Simulation summary

When a (110) film of GaSb (about 9 Å thick, with P for the outermost Sb) is calculated with LDA, the EA is 4.70 eV.

We ran PBEsol on a (100) surface slab of barium hydride chloride (roughly 9 Å in thickness, outermost Ba sites occupied by Pb) and found that its EA is 2.86 eV.

We ran PBEsol on strontium hafnium oxide(100) [Pnma] (film thickness 5.8 Å) and found that its EA is 1.74 eV.

We ran PBE on silver gallate(11-20) [P3m1] (film thickness 7.7 Å) and found that its EA is 4.98 eV.

When a two-dimensional crystal of CdI2-type hafnium(IV) selenide (3 ML) is calculated with LDA, the EA is 5.28 eV.

We ran WC on YScN2(110) [P4/mmm] (film thickness 14.2 Å) and found that its EA is 2.98 eV.

As measured, AlN (P63mc) has an electron affinity of 1.9 eV. When wurtzite aluminium nitride(10-10) (film thickness 8.1 Å) is calculated with LAK, the EA is 2.88 eV.

Experimentally, Si3N4 (amorphous) has an electron affinity of 2.1 eV. We ran WC on beta-trisilicon tetranitride(0001) [P63/m] (film thickness 5.8 Å) and found that its EA is 3.93 eV.

We ran PBE+D3(BJ) on a sheet of HfSnS4 [P2/m] (1 layer) and found that its EA is 6.20 eV.

When the (001) surface of clinopyroxene MgGeO3 [C2/c] (10.2 Å film) is calculated with LDA, the EA is 4.24 eV.

We ran PBE on a (100) surface slab of GaAl2As3 (parent-cubic {110} orientation, with a thickness of about 10 Å) and found that its EA is 4.36 eV.

We ran optB88-vdW on In4GaSb5(100) [I-4m2] (film thickness 9.3 Å) and found that its EA is 4.21 eV.